Computed values

According to HSE06, Mo<sub>4</sub>V (0001) (space group R-3m) (4.5 Å thin film) (remark: doubtful: it includes the strain energy of another functional's geometry) has a surface energy of 3.30 J/m². According to HSE06, BiO<sub>3</sub>Y (0001) (space group R-3) (4.9 Å thin film) has a surface energy of 1.37 J/m². According to HSE06, the (010) surface of TlI<sub>3</sub> (thallium triiodide) (space group Pnma) (9.3 Å thin film) has a surface energy of 0.03 J/m². According to vdW-DF-cx, Au<sub>2</sub>CaMg<sub>4</sub> (001) (space group P4<sub>2</sub>/mnm) (4.4 Å thin film) (remark: doubtful: it includes the strain energy of another functional's geometry) has a surface energy of 1.14 J/m². At the SevenNet-0 (machine-learned potential) level, AgAl<sub>4</sub>Ni<sub>3</sub> (11-20) (space group R3m) (6.8 Å thin film) shows a surface energy of 0.98 J/m². According to HSE06, Au<sub>2</sub>SrYZn<sub>2</sub> (11-20) (space group P-3m1) (9.1 Å thin film) (remark: doubtful: it includes the strain energy of another functional's geometry) has a surface energy of 0.98 J/m². According to r2SCAN, CrV<sub>4</sub>W<sub>3</sub> (110) (space group P4/mmm) (6.4 Å thin film) has a surface energy of 3.19 J/m². According to PBEsol, Ag<sub>2</sub>RaSe<sub>4</sub>Si (010) (space group I222) (10.9 Å thin film) has a surface energy of 0.27 J/m². At the PET-OMat-S (machine-learned potential) level, Pd<sub>4</sub>RuSc<sub>5</sub> (110) (space group P4/mmm) (4.6 Å thin film) shows a surface energy of 1.22 J/m². According to r2SCAN+D3(BJ)+SOC, AuBr<sub>4</sub>Cl<sub>2</sub>Cs<sub>2</sub>Cu (100) (space group I4/mmm) (7.5 Å thin film) has a surface energy of 0.23 J/m². According to PET-MAD-S 1.6 (machine-learned potential), AlPd<sub>4</sub> (001) (space group P2<sub>1</sub>3) (13.2 Å thin film) has a surface energy of 1.71 J/m². At the r2SCAN level, Ba<sub>2</sub>H<sub>3</sub>I (11-20) (space group P-3m1) (8.9 Å thin film) shows a surface energy of 0.40 J/m².